Computed values

| crystal | symmetry | system | functional | remark | maximum over directions of the lattice thermal conductivity (LTC) at room temperature using r²SCAN with a dispersion correction [W/(m K)] | mean κ_lat at room temperature with no phonon–isotope scattering (r2SCAN phonon BTE) [W/(m K)] | BTE-calculated LTC along the a axis at room temperature using r2SCAN [W/(m K)] | b-axis κl at room temperature obtained by solving the BTE with the r²SCAN functional [W/(m K)] | r2SCAN BTE lattice thermal conductivity along c at room temperature [W/(m K)] |
|---|---|---|---|---|---|---|---|---|---|
| 2H-VTe2 | P63/mmc | temperature: 300 | r²SCAN+D4 | without scattering by spins | 20.0 | 14.57 | 19.98 | 19.98 | 1.63 |